Crystal  Symmetry  Case  Functional  Remark  Result
hexagonal WSi2  P6/mmm  -  rSCAN  doubtful  ⟨vF⟩ 7.712 10⁵ m/s
hexagonal HfN  P6_3/mmc  +3.6% uniaxial strain along [0001], other dimensions held  PBE  doubtful  ⟨vF⟩ 5.025 10⁵ m/s
cubic Ti2Ni  Fm-3m  -  r2SCAN  doubtful  ⟨vF⟩ 2.150 10⁵ m/s
hcp Mg  P63/mmc  at 1 GPa  RPBE  doubtful  ⟨vF⟩ 9.104 10⁵ m/s
orthorhombic Au2Ag  Immm  -4.5% biaxial strain in the (001) plane  LDA  doubtful  ⟨vF⟩ 12.16 10⁵ m/s
trigonal MoWN2  P3m1  -2% biaxial strain in the (10-10) plane  PBE  doubtful  ⟨vF⟩ 3.310 10⁵ m/s; strain energy 12.35 meV/atom
hcp Ni  -  -  PBEsol  doubtful  ⟨vF⟩ 2.006 10⁵ m/s
L10 CuNi  P4/mmm  -  revPBE  -  ⟨vF⟩ 2.713 10⁵ m/s; ħω_p (directional average) 5.541 eV; ħω_p,ab 5.792 eV; intraband plasma energy for polarisation parallel to the c axis 5.003 eV; direction-averaged ρλ 6.847 10⁻¹⁶ Ω m²; basal-plane ρλ 6.066 10⁻¹⁶ Ω m²